Simulation summary

Task: estimate the PBE+U result for Rb3MnF6 [I4/mmm].
Answer: net moment 0.40 μB per atom

Task: estimate the MS2 result for a two-dimensional structure of cobalt dibromide (biaxially strained in plane by -1.5%).
Answer: net moment 1.00 μB per atom